Calculated properties

formula, space group, case, functional, remark, result
gas-phase dissociation TeEt2⁻ (in loosely held pieces) → TeEt + C2H5⁻, -, -, ωB97M-V//ωB97X-D3(BJ), not checked against measurements; the ion is at best metastable, dissociation energy at 0 K 2.07 eV
amorphous 2:1:1 indium-gallium-zinc oxide, -, "In atom (neighbours O at 2.05, 2.07, 2.11 and 2.31 Å; H at 1.88 Å; nearest metal Ga at 3.12 Å; 1.88 Å from the defect) at an O vacancy holding one H (charge +1; as H on metal; the missing O was bonded to 4 In; nearest metals In at 2.0 Å, In at 2.3 Å, In at 2.5 Å, In at 2.7 Å and In at 3.6 Å)", DFT-r2SCAN, "such values missed their lab check, which had only other elements; a learned potential made the glass", quadrupole coupling C_Q of ¹¹⁵In -136 MHz; field-gradient asymmetry η 0.71
an adlayer of SiH on Si-terminated MnP-type RhSi(011) (axes b < a < c), -, 1.58 nm² cell, RPBE//rev-vdW-DF2, not checked against measurements, "mean formation energy per adsorbate (13.3 per nm², against SiH4(g) and H2(g)) 0.04 eV"
reaction Al(EtCp)I* → Al(EtCp)* + I* on Al/Ir-terminated IrAl(110), -, -, optB88-vdW//rev-vdW-DF2, this method puts whole depositions too far uphill, reaction energy (each species adsorbed separately) -0.26 eV
amorphous In-Ga-Zn oxide (In:Ga:Zn = 1:1:2), -, "O atom (bonded to 1 In, 1 Ga and 2 Zn; 2.57 Å from the defect) at an O vacancy holding one H (charge +1; as H on metal; the missing O was bonded to 1 In, 1 Ga and 2 Zn; nearest metals Zn at 1.9 Å, Zn at 1.9 Å, In at 2.3 Å, Ga at 2.9 Å and Ga at 3.6 Å)", DFT-r2SCAN, "such values missed their lab check; a learned potential made the glass; the sign means little, as η is near 1", quadrupole coupling C_Q of ¹⁷O -2.05 MHz; field-gradient asymmetry η 0.92
W, Im-3m, "Ta on W's site at the 1/2⟨111⟩ edge dislocation, Burgers vector 1/2⟨111⟩, line along ⟨112⟩, glide plane (110), one defect per 7.7 Å of line", RPBE on PBEsol geometries, the same calculation in r2SCAN missed its lab check, binding energy to the dislocation (positive if they attract) 0.37 eV
metal-ferroelectric-metal stack of (001)-oriented P4mm BaTiO3 and Ag(001) electrodes at zero bias, -, "16 cation planes thick, ending in TiO2 below and BaO above, fcc Ag strained to fit the film, abrupt single-domain model, polarized toward the top interface, planes counted from the interface that the polarization points away from", r2SCAN+rVV10, not checked against measurements, density of states at the Fermi level in cation plane 13 0.066 per eV per cation; density of states at the Fermi level in cation plane 14 0.00087 per eV per cation; density of states at the Fermi level in cation plane 15 0.053 per eV per cation; density of states at the Fermi level in cation plane 16 0.018 per eV per cation
"gallium-doped ZrO2 in the polar Pca2_1 phase, Ga on 12.5% of cation sites with compensating V_O on 3.12% of O sites", -, "(111) epitaxial film, +2% biaxial strain, alloy modeled by one Zr28Ga4O62 SQS", DFT-r2SCAN, not checked against measurements; the polar phase is strongly distorted, mean static permittivity (at fixed strain) 29.6; static permittivity normal to the film (at fixed strain) 28.5; mean optical permittivity 4.82; static permittivity along the long axis a (at fixed strain) 20.4; static permittivity along b (at fixed strain) 31.7; static permittivity along the polar axis c (at fixed strain) 36.7
amorphous In-Ga-Zn oxide (In:Ga:Zn = 1:3:2), -, "Ga atom (bonded to 4 O at 1.87 to 1.96 Å), defect-free, quenched sample 2", r2SCAN with semicore states, "such values missed their lab check; a learned potential made the glass; the sign means little, as η is near 1", quadrupole coupling C_Q of ⁷¹Ga -17.3 MHz
clean TiN(100) slab, -, "C atom (in C5H9O2; bonded to 4 C) of reacted tBuCOOH (split into C5H9O2 (on Ti) and H (on Ti)), adsorbed at a surface density of 0.86 × 10¹⁴ per cm²", r2SCAN ΔSCF on r2SCAN+rVV10 geometries, "not checked against measurements; other products may be lower; the hole is probably overscreened in this small cell; a charge-transfer final state, so the main line may lie higher", "core-level C 1s binding-energy shift (relative to C bonded to 4 C in gaseous tBuCOOH, after adding the adsorbate-free surface's work function) -2.35 eV; final-state (screening) part of the C 1s shift (relative to C bonded to 4 C in gaseous tBuCOOH, after adding the adsorbate-free surface's work function) -1.42 eV"
Sc at the (10-11)[1-210] symmetric tilt grain boundary in hcp Ru, -, GB solute coverage = 1.52 atoms nm⁻², DFT-r2SCAN, this method missed its lab check, segregation energy from its most stable site in bulk Ru (negative if bound) (most stable site) -0.47 eV
gas-phase oxidative-addition pathway from IrCl3 + SiH4 to IrH(SiH3)Cl3, -, -, ωB97M-V//ωB97X-D3(BJ), this method missed its lab check on activation energies; spin-contaminated; a lower saddle may exist; strong spin-orbit coupling is left out, "transition-state enthalpy at 298 K (relative to the separated reactants, singlet path, step 1 of 2) 26.0 kJ/mol"
the reaction SiHOC(CH3)(CHC(CH3)(O))* → SiOC(CH3)(CHC(CH3)(O))* + H* on Co(0001), -, -, harmonic transition-state theory on rev-vdW-DF2, this method missed its lab check on barriers, "log10 of the forward rate constant in s⁻¹ (200 °C) 7.5; log10 of the forward rate constant in s⁻¹ (300 °C) 8.5; log10 of the forward rate constant in s⁻¹ (400 °C) 9.2; log10 of the backward rate constant in s⁻¹ (300 °C, per site at unit coverages) 8.4"
F in place of one Mo atom 2.1 Å below the Mo(110) surface, -, F relaxes off the site, rev-vdW-DF2, "metastable, as the impurity lies over 1 eV lower away from the site", height of F above the clean surface's top atoms -2.85 Å; displacement of F from the lattice site 1.04 Å; distance from F to the nearest Mo 2.20 Å; Bader charge of F -0.78 e; largest displacement of a host atom 0.16 Å
fluorinated α-Al2O3 (0001) surface with an F coverage of 15.3 nm⁻², -, "ligand transfer F* + AlCl(CH3)2 → Cl* + AlF(CH3)2, which hands Cl to a top Al atom (originally bonded to 3 O and 3 F), lateral cell area of 1.37 nm²", ωB97M-V//r2SCAN+rVV10, not checked against measurements; a surface atom is also pulled from its site; the product has a lower form, reaction energy (from the separated reactants to the separated products) 2.53 eV; desorption energy of the gaseous product 1.91 eV
bilayer of α-In2Se3-type In2S3 (fourfold side down) in AbBcA BaAcB stacking, -, "stacking written from the bottom layer up, anion sites capitalized", optB86b-vdW, "not checked against measurements; rough, as the gap is nearly or fully closed; a layer's own planes slip at some shifts, so it may keep its form only by symmetry", valence band maximum relative to the vacuum above -7.159 eV; conduction band minimum relative to the vacuum above -7.149 eV
gas-phase reaction InMe2(NiPr2) → InMe2 + NiPr2, -, -, a collision-limit estimate on ωB97M(2)//PBE0-D3(BJ), not checked against measurements, log10 of an upper bound on the high-pressure rate constant in s⁻¹ (200 °C) -9.5; log10 of an upper bound on the high-pressure rate constant in s⁻¹ (300 °C) -4.4; log10 of an upper bound on the high-pressure rate constant in s⁻¹ (400 °C) -0.7
rutile-type TiO2 incorporating 1 Mg on the Ti sublattice and 1 Mg in the interstices per 16 formula units, -, "lowest-energy config. found, zero-stress cell, s.g. Cm, ideal-rutile axes a ≤ b, monodomain, const. strain, 0 K", DFT-PBEsol, the same calculation in r2SCAN+rVV10 missed its lab check; the rutile cell can't hold a distortion that may lower it; undoped rutile TiO2 comes out much too soft, lowest principal static permittivity 53.0; middle principal static permittivity 78.9; highest principal static permittivity 89.6
gas-phase dissociative ionization e⁻ + AlMe2(NH2) → AlMe2⁺ + NH2 + 2 e⁻, -, -, PBE0-D3(BJ)//ωB97X-D3(BJ), not checked against measurements, thermochemical threshold energy at 0 K 10.67 eV
"t-HfO2 (100) slab in vacuum (P42/nmc, 8 cation layers)", -, "indexing cell 3.6 Å × 3.6 Å × 5.2 Å, H2O uptake of 3 per 37 Å² per side", r2SCAN+rVV10, "this method missed its lab check; it may have no barrier to the lower form; rough, as the bare film leaves this phase; only metastable", "energy change from the bare film (per H2O taken up, negative if favorable) -1.384 eV"
halite-type GaN with lutetium replacing 8.33% of the host cations, -, "cell and ions relaxed to zero stress, single Ga44Lu4N48 SQS cell", r2SCAN+rVV10, -, mean Bader charge of Ga 1.74 e; mean Bader charge of Lu 2.00 e; mean Bader charge of N -1.76 e
gaseous CrH, -, name: chromium monohydride, ωB97M-V//ωB97X-D3(BJ), a ground state's spin is unsure; spin-contaminated, change in the anion's energy on relaxing from the neutral's geometry -0.01 eV
layer of surface-bound SiCl on (021)-oriented ZrSi2 with silicon termination (unit cell with c < a < b), -, simulation cell of 0.92 nm² in the surface plane, rev-vdW-DF2, lies above a mixture of thinner and denser layers in rev-vdW-DF2, work function (4.4 per nm²) 5.51 eV; mean Bader charge per adsorbate (4.4 per nm²) -0.22 e
an isolated pair of neutral Ni and Hf atoms, -, "lowest electronic state found, relative to the separate atoms", scalar-relativistic ωB97M-V, not checked against measurements, interaction energy (0.3 Å apart) 10958.1 eV; interaction energy (0.35 Å apart) 7228.3 eV; interaction energy (0.4 Å apart) 4860.2 eV; interaction energy (0.45 Å apart) 3373.7 eV; interaction energy (0.5 Å apart) 2408.9 eV; interaction energy (0.6 Å apart) 1289.2 eV
the aqueous cleavage of the Si-N bond of Si(OSiH3)3-NHSiH3 (a cluster model of silicon oxynitride) by water (helped by H3PO4), -, "3 further explicit waters, etchant at 1 mol/L, associative path", ωB97M-V/C-PCM//B3LYP-D4, this method missed its lab check, "Gibbs energy of the reactant complex relative to the separated reactants (25 °C) 35.3 kJ/mol; Gibbs energy of the first transition state relative to the separated reactants (Si-O forms, 25 °C) 67.8 kJ/mol; Gibbs energy of the first intermediate relative to the separated reactants (adduct, 25 °C) 56.0 kJ/mol; Gibbs energy of the second transition state relative to the separated reactants (H transfer, 25 °C) 60.1 kJ/mol; Gibbs energy of the second intermediate relative to the separated reactants (adduct, 25 °C) 24.5 kJ/mol; Gibbs energy of the third transition state relative to the separated reactants (Si-N breaks, 25 °C) 30.2 kJ/mol"
clean Si(001) 2×1, -, "reaction SiH3Cl(g) → SiH2Cl* + H* (dissociative adsorption) at neighbouring atoms of two dimers in one row (bare Si and bare Si), 2.36 nm² slab cell", HSE06-D3(BJ)//r2SCAN+rVV10, not checked against measurements; the path was followed in a higher electronic state, reaction energy (from the separated reactants to the product) -2.32 eV
amorphous 1:3:6 indium-gallium-zinc oxide, -, "O atom (bonded to 1 In, 1 Ga and 2 Zn; to 1 In, 1 Ga and 1 Zn without the defect; 2.59 Å from the defect) at an O vacancy holding one H (charge -1; as H on metal; the missing O was bonded to 2 Ga and 2 Zn; nearest metals Ga at 1.3 Å, Zn at 1.8 Å, Zn at 2.0 Å, Zn at 3.1 Å and Ga at 3.6 Å)", DFT-r2SCAN, "such values missed their lab check; a learned potential made the glass; metals trap two of the electrons, and in HSE06 such forms are almost never as stable as charge +1; includes a lasting rearrangement of the glass", quadrupole coupling C_Q of ¹⁷O -2.62 MHz; field-gradient asymmetry η 0.63
monoclinic ZrO2, "P21/c, #14", "substitutional Te on the O site, O site surrounded by 4 Zr atoms averaging 2.21 Å away, m_tot(q = +5) = 1 μB, m_tot(q = +4) = 0 μB, q = +4 not in its ground-state configuration", HISS, it has rearranged away from the named sites; one charge is never the lowest (negative U); an unsure charge correction; the host also self-traps holes; such values missed their lab check, vertical emission energy if radiative (hole capture at charge +4) 0.76 eV; vertical photoionization energy (hole release from charge +5) 2.76 eV
"thermal ALD of WSi2 on the Si-terminated (112) face of WSi2 in its tetragonal structure (W(C6H6)2 pulse, then SiH4 pulse, then H2 pulse)", -, "doses: 10 Pa for 2 s then 100 Pa for 10 s then 100 Pa for 10 s, with 5 s purges", a mean-field microkinetic model on optB88-vdW//rev-vdW-DF2 (worse than guessing on published processes), "this model missed its lab check; the model has no sink for the precursor's carbon, so any that stays limits growth; saturation is unsure, as dense layers rebuild the surface; no growth of WSi2, with solid SiC favoured; that may be false, as this functional puts deposition too far uphill; the lack of growth may be false, as a ligand can't leave in the model", net Si growth per cycle (100 °C) 0.00 atoms/nm²; net W growth per cycle (100 °C) 0.00 atoms/nm²; net Si growth per cycle (200 °C) 0.00 atoms/nm²; net W growth per cycle (200 °C) 0.00 atoms/nm²
polar orthorhombic (Pca21) HfO2 with Ce on 6.25% of the cation sites, -, "(001) film at 0% biaxial strain, one quasi-random Hf30Ce2O64 cell, uniform polarization reversal through the tetragonal structure", DFT-PBEsol, not checked against measurements, "switching barrier 68.5 meV per formula unit; energy of the reversed state relative to the start, with the dopants left in place 2.8 meV per formula unit; spontaneous polarization (half the charge switched along c) 51.7 μC/cm²"
Nb2AlC MAX phase, "P63/mmc, #194", "J ∥ [-12-10] on (10-11), single crystal, Fuchs-Sondheimer-type diffuse surfaces with p = 0", r2SCAN + a Boltzmann size-effect model, not checked against measurements; its bulk resistivity comes from a calculation that missed its lab check, square-wire resistivity at 295 K (5 nm wide) 25.7 μΩ cm; square-wire resistivity at 295 K (10 nm wide) 18.8 μΩ cm; square-wire resistivity at 295 K (20 nm wide) 15.3 μΩ cm
gaseous Ga(O2CH)3⁺, -, "doublet, rearranged, cation of: tris(formato)gallium", ωB97X-D3(BJ), -, Hirshfeld charge on the Ga atom 0.72 e; Hirshfeld spin population on the Ga atom 0.00